Calculated properties

freestanding (001)-oriented HfO₂ thin film 6 cation layers thick, cut from the ferroelectric orthorhombic Pca2_1 phase, polar axis c, 1×2 cell, with 2 × (OH⁻ added on the positive face and H⁺ added on the negative face), doped with 1 Be for Hf and 1 O vacancy per 52 Å² cell, dopants in the outermost cation layer at the polarization's positive face
functional: r2SCAN+rVV10
remark: this method missed its lab check; includes a lasting rearrangement of the host; includes a rearrangement of a face with the dopants in the middle
E_seg(Be) vs. slab center, negative means segregation is favored: -0.635 eV per Be

a free-standing (101) film of 6 cation layers cut from tetragonal (P42/nmc) ZrO2, indexed on a 3.6 × 3.6 × 5.2 Å cell, bare, doped with 1 Be for Zr and 1 O vacancy per 45 Å² cell, dopants in the outermost cation layer
functional: PBEsol on r2SCAN+rVV10 geometries
remark: the same calculation in r2SCAN+rVV10 missed its lab check; the doped film is only metastable with the dopants in the middle
E_seg(Be) vs. slab center, negative means segregation is favored: -1.388 eV per Be

m-Hf₀.₅Zr₀.₅O₂ (001) slab in vacuum (P21/c, 6 cation layers), Hf and Zr in alternate planes, 2×1 cell, bare, doped with 1 Be for Hf and 1 O vacancy per 53 Å² cell, dopants in the outermost cation layer at the face with the lower vacuum level before doping
functional: LDA on r2SCAN+rVV10 geometries
remark: the same calculation in r2SCAN+rVV10 missed its lab check
E_seg(Be) vs. slab center, negative means segregation is favored: -2.006 eV per Be